Crystal, System, Theory, Remark, Result
amorphous Si3N4 with 4.3 NH2 and 4.3 NH per nm², "Si atom (bonded to 4 Cl, and to N of the surface) of intact adsorbed SiCl4, coverage 0.86 per nm²", r2SCAN+rVV10, "one small patch, and a learned potential made the glass; the surface is metastable, as it has a lower form; a bond of the surface opens", Si-Cl bond length (min) 2.08 Å; length of the longest silicon–chlorine bond 2.37 Å; adsorbate–surface Si–N bond length 1.72 Å; vertical position with respect to the top non-H surface atom prior to adsorption 0.5 Å
"CoSi₂(111) (bare, Si-Co-Si termination)", "Si atom (in Cl5Si2; bonded to 2 Cl and Si, and to Co of the surface) of reacted Si2Cl6 (split into Cl5Si2 (on Co) and Cl (on Co and Si)), at a coverage of 0.91/nm²", r2SCAN+rVV10, other products may be lower, Si-Cl bond length (min) 2.10 Å; length of the longest silicon–chlorine bond 2.12 Å; r(Si-Si) 2.41 Å; adsorbate–surface Si–Co bond length 2.30 Å; vertical position with respect to the top non-H surface atom prior to adsorption 1.9 Å
"AlN(10-10) with coadsorbed OH and H, one on each first-layer Al and N atom, respectively", "Si atom (in Cl3Si; bonded to 3 Cl, and to O of the surface) of reacted SiCl4 (split into Cl3Si (on O) and Cl (with no bond to the surface)), at a coverage of 1.08/nm²", r2SCAN+rVV10, "the surface is metastable, as it has a lower form; other products may be lower", Si-Cl bond length (min) 2.02 Å; length of the longest silicon–chlorine bond 2.06 Å; adsorbate–surface Si–O bond length 1.59 Å; vertical position with respect to the top non-H surface atom prior to adsorption 1.5 Å
amorphous SiO₂ bearing 4.1 OH groups per square nanometer, "Si atom (in Cl4HOSi2; bonded to 3 Cl and Si) of the adsorbed product of the step O-Si(SiCl3)Cl2* + H2O → O-Si(SiCl3)Cl(OH)* + HCl (earlier: Si2Cl6 binds at O-H and loses Cl as HCl; SiCl3 = trichlorosilyl), at a coverage of 0.69/nm²", r2SCAN+rVV10, "one small patch, and a learned potential made the glass; the surface is metastable, as it has a lower form; the product may have lower forms", Si-Cl bond length (min) 2.03 Å; length of the longest silicon–chlorine bond 2.07 Å; r(Si-Si) 2.33 Å; vertical position with respect to the top non-H surface atom prior to adsorption 1.2 Å